gaseous GeCl3(OSiMe3)⁻ (doublet, anion of: trichloro(trimethylsiloxy)germane) was studied in ωB97X-D3(BJ), where its maximum Hirshfeld spin population on a single Cl atom equals 0.22 and its Hirshfeld spin population on the trimethylsiloxo ligand equals 0.04.

gaseous YCl2(NCO)⁺ (doublet, cation of: dichloro(isocyanato)yttrium) was studied in ωB97X-D3(BJ), where its maximum Hirshfeld spin population on a single Cl atom equals 0.31 and its Hirshfeld spin population on the isocyanato ligand equals 0.69.

Within ωB97X-D3(BJ), gaseous ZrCl4(CO)⁻ (doublet, anion of: carbonyltetrachlorozirconium) is found to have a maximum Hirshfeld spin population on a single Cl atom of 0.06 and an unpaired spin population on the carbon monoxide ligand from Hirshfeld analysis of 0.40.

gaseous VCl3(NMe2)⁻ (triplet, anion of: trichloro(dimethylamido)vanadium) was studied in ωB97X-D3(BJ), where its maximum Hirshfeld spin population on a single Cl atom equals 0.06 and its Hirshfeld spin on the dimethylamide ligand equals 0.02.

gaseous GaCl3(py)⁺ (doublet, cation of: trichloro(pyridine)gallium) was studied in ωB97X-D3(BJ), where its maximum Hirshfeld spin population on a single Cl atom equals 0.50 and its Hirshfeld spin population on the pyridine ligand equals 0.00.

Within ωB97X-D3(BJ), gaseous PCl2(SMe)⁺ (doublet, cation of: dichloro(methanethiolato)phosphine) is found to have a maximum Hirshfeld spin population on a single Cl atom of 0.14 and a Hirshfeld spin population on the methanethiolato ligand of 0.30.

gaseous MoCl3(OtBu) (name: (tert-butoxo)trichloromolybdenum) was studied in ωB97X-D3(BJ), where its maximum Hirshfeld spin population on a single Cl atom equals 0.13 and its Hirshfeld spin population on the tert-butoxide ligand equals 0.09.

Within ωB97X-D3(BJ), gaseous ZrCl3I⁺ (doublet, cation of: trichloroiodozirconium) is found to have a maximum Hirshfeld spin population on a single Cl atom of 0.10 and an I Hirshfeld spin population of 0.89.